DFT results

## adsorbate-free Cu(111), band of the bend of NH bonded to C and two Cu (the 2nd highest in wavenumber of 4 such; one mode per cell) at the reacting site after the step aniline → NHPh* + H* (aniline dissociates at a bond to H), A_cell = 0.9 nm²
r²SCAN+rVV10 results
remark: not checked against measurements; the product may have lower forms
infrared intensity (per cell, field normal to the surface): 5.9 km/mol

## adsorbate-free Ru(0001), band of the symmetric N-C stretch of CH3 bonded to N (4 modes per cell) at the reacting site after the step Ti(NMe2)4 → Ti(NMe2)3* + NMe2*, A_cell = 1.0 nm²
rev-vdW-DF2 results
remark: not checked against measurements; the product may have lower forms
infrared intensity (per cell, field normal to the surface): 43 km/mol

## SiO2(101) (α-cristobalite, 4.9 single silanols/nm²), band of the C-C stretch of CH3 bonded to C (the lower in wavenumber of 2 such; 3 modes per cell) at the reacting site after the step O-H* + Hf(OiPr)4 → O-Hf(OiPr)3* + iPrOH, A_cell = 1.6 nm²
rev-vdW-DF2 results
remark: not checked against measurements; the product may have lower forms
infrared intensity (per cell, field normal to the surface): 46 km/mol

## hydroxylated α-Al2O3(0001) surface with 15.3 bridging OH groups per nm², band of the bend of CH bonded to two C and Ru (the 6th highest in wavenumber of 7 such; one mode per cell) at the reacting site after the step Ru(chd)(CO)3 → Ru(chd)(CO)2* + CO (chd = 1,3-cyclohexadiene), A_cell = 1.4 nm²
GGA-PBEsol results
remark: not checked against measurements; the product may have lower forms
infrared intensity (per cell, field normal to the surface): 1.2 km/mol

## β-phase Si3N4 (0001) surface with areal densities of 6.0 NH2/nm² and 6.0 NH/nm², band of the symmetric C-H stretch of CH2 bonded to C and N (mixed with the symmetric C-H stretch of CH3 bonded to N; one mode per cell) at the reacting site before the step N-Hf(NH2)(NEtMe)2* + NH3 → N-Hf(NH2)2(NEtMe)* + HNEtMe (earlier: Hf(NEtMe)4 binds at N-H and loses NEtMe as HNEtMe, then NH3 replaces the grafted group's NEtMe with NH2, releasing HNEtMe), A_cell = 1.5 nm²
GGA-PBEsol results
remark: not checked against measurements; rough, from few k-points
infrared intensity (per cell, summed over both in-plane directions): 200 km/mol

## H-covered Ge(001)-2×1, with its top layer of Si, band of the rock of SiH2 bonded to two Ge (2 modes per cell) at the reacting site before the step H* + H* → H2(g) (with both atoms from the first of two neighbouring top atoms that aren't dimerised (SiH-H and SiH-H); each site atom also has an outer H), A_cell = 2.6 nm²
r²SCAN+rVV10 results
remark: not checked against measurements
infrared intensity (per cell, field normal to the surface): 0.0 km/mol

## pristine m-HfO2(-111) surface, band of the symmetric C-H stretch of CH3 bonded to Si (the lower in wavenumber of 2 such; one mode per cell) at the reacting site after the step SiMe2(NMe2)2 → SiMe2(NMe2)* + NMe2*, A_cell = 1.3 nm²
r²SCAN+rVV10 results
remark: not checked against measurements; the product may have lower forms
infrared intensity (per cell, field normal to the surface): 8.3 km/mol

## GaAs(110), clean surface, band of the symmetric C-H stretch of CH3 bonded to Si (3 modes per cell) at the reacting site after the step SiMe3(NMe2) → SiMe3* + NMe2*, A_cell = 1.4 nm²
r²SCAN+rVV10 results
remark: not checked against measurements; the product may have lower forms
infrared intensity (per cell, field normal to the surface): 3.4 km/mol

## H-passivated Si(100)-2×1 surface made up of H–Si–Si–H dimers, band of the skeletal bend at Si bonded to C, two O and Si (the 2nd highest in wavenumber of 3 such; one mode per cell) at the reacting site after the step Si-H* + SiPh(OMe)3 → Si-SiPh(OMe)2* + MeOH, A_cell = 1.2 nm²
GGA-PBEsol results
remark: not checked against measurements; the product may have lower forms
infrared intensity (per cell, field normal to the surface): 3.1 km/mol

## amorphous InGaZnO4 with 6.9 OH per nm², band of the rock of CH2 bonded to C and Zn (mixed with the rock of CH3 bonded to C; one mode per cell) at the reacting site before the step O-H* + O-ZnEt* → (O)2Zn* + C2H6 (earlier: ZnEt2 binds at O-H and loses Et as C2H6), 1.2 nm² cell
GGA-PBEsol results
remark: not checked against measurements; one small patch, and a learned potential made the glass
infrared intensity (per cell, field normal to the surface): 1.2 km/mol

## GaN(10-10), with one NH2 on each top Ga and one H on each top N, band of the N-H stretch of hydrogen-bonded NH2 bonded to Ga (one mode per cell) at the reacting site after the step N-H* + HfCl4 → N-HfCl3* + HCl, 1.0 nm² cell
rev-vdW-DF2 results
remark: not checked against measurements; the product may have lower forms
infrared intensity (per cell, field normal to the surface): 0.6 km/mol

## adsorbate-free Mo(110), band of the antisymmetric W-F stretch of F bonded to Mo and W (the higher in wavenumber of 2 such; one mode per cell) at the reacting site before the step WF4* → WF3* + F* (earlier: WF6 dissociates at its bond to F, then the fragment gives F to the face), A_cell = 1.1 nm²
rev-vdW-DF2 results
remark: not checked against measurements
infrared intensity (per cell, field normal to the surface): 0.1 km/mol